DFT results

* CH<sub>4</sub>/α-Al<sub>2</sub>O<sub>3</sub>(0001) adsorption system, fluorinated surface with 15.3 bridging fluorine atoms/nm², molecular adsorbate, areal density 0.73 nm⁻²: RPA+rSE@PBEsol//r2SCAN+rVV10 (remark: not checked against measurements) energy of adsorption, negative when adsorption is favorable -0.09 eV
* cyclo-C(CHCH<sub>3</sub>)CHCHCHCH adsorbed on the Al/Co-terminated CoAl(110) surface: r2SCAN+rVV10//rev-vdW-DF2 (remark: the same calculation in rev-vdW-DF2 missed its lab check; the slab's lower magnetic state isn't used) E<sub>ad</sub> (negative = bound) -2.82 eV, formation energy w.r.t. CH<sub>4</sub>(g) + H<sub>2</sub>(g) 6.53 eV
* SiF<sub>4</sub> adsorbed on α-quartz SiO<sub>2</sub>(0001) with 9.7 × 10¹⁴ geminal silanols per cm², molecular adsorbate, areal density 0.70 nm⁻²: HSE06-D3//r2SCAN+rVV10 (remark: the same calculation in r2SCAN+rVV10 missed its lab check) energy of adsorption, negative when adsorption is favorable -0.27 eV
* CHCOH adsorbed on Ru(10-15): optB88-vdW//rev-vdW-DF2 (remark: the same calculation in rev-vdW-DF2 missed its lab check) E<sub>ad</sub> (negative = bound) -3.65 eV, reaction energy to form it from the gases CH<sub>4</sub>, H<sub>2</sub>O and H<sub>2</sub> 1.78 eV